First-principles data

- V_O in a-InGaZnO4, 168-atom supercell, sample 5, EF at the CBM, referenced to ½O2: DFT-r2SCAN (remark: a learned potential made the glass; not checked against measurements) formation energy at the most stable site (charge 0) 2.82 eV
- hydrogen interstitial (H_i) in a-In-Ga-Zn-O with In:Ga:Zn = 1:3:6, 154-atom supercell, sample 8, EF at the CBM, referenced to ½H2: DFT-HSE06 (remark: a learned potential made the glass; not checked against measurements) formation energy at the most stable site (charge +1) -0.85 eV, formation energy at the most stable site (charge -1, counting only the hydride at -1) 0.45 eV
- interstitial H in amorphous In-Zn-O with an In/Zn atomic ratio of 1/5, 150-atom supercell, sample 6, EF at the CBM, referenced to ½H2: DFT-HSE06 (remark: a learned potential made the glass; not checked against measurements) formation energy at the most stable site (charge +1) -1.01 eV, formation energy at the most stable site (charge -1, counting only the hydride at -1) 0.57 eV
- hydrogen interstitial (H_i) in a-In-Ga-Zn-O with In:Ga:Zn = 1:3:2, 168-atom supercell, sample 1, EF at the CBM, referenced to ½H2: DD-PBE0 (remark: a learned potential made the glass; not checked against measurements) formation energy at the most stable site (charge +1) -0.31 eV, formation energy at the most stable site (charge -1, counting only the hydride at -1) -0.11 eV
- an O vacancy in amorphous In-Ga-Zn oxide (In:Ga:Zn = 1:4:1), 174-atom sample no. 3, Fermi level at the conduction band minimum, against ½O2: HSE06 (relaxed in HSE06) (remark: a learned potential made the glass; not checked against measurements) formation energy at the most stable site (charge +2) 3.01 eV, formation energy at the most stable site (charge 0) 2.66 eV
- interstitial H in amorphous In-Zn-O with an In/Zn atomic ratio of 2/1, 168-atom supercell, sample 1, EF at the CBM, referenced to ½H2: DFT-HSE06 (remark: a learned potential made the glass; not checked against measurements) formation energy at the most stable site (charge +1) -1.46 eV, formation energy at the most stable site (charge -1, counting only the hydride at -1) 1.10 eV
- hydrogen interstitial (H_i) in a-In-Ga-Zn-O with In:Ga:Zn = 2:1:1, 171-atom supercell, sample 8, EF at the CBM, referenced to ½H2: DFT-HSE06 (remark: a learned potential made the glass; not checked against measurements; includes a lasting rearrangement of the glass) formation energy at the most stable site (charge -1, as a hydroxyl beside two trapped electrons) -0.12 eV
- interstitial H in amorphous In-Ga-Zn oxide (In:Ga:Zn = 1:2:1), 171-atom sample no. 2, Fermi level at the conduction band minimum, against ½H2: HSE06 (relaxed in HSE06) (remark: a learned potential made the glass; not checked against measurements) formation energy at the most stable site (charge +1) -0.95 eV, formation energy at the most stable site (charge -1, counting only the hydride at -1) 0.55 eV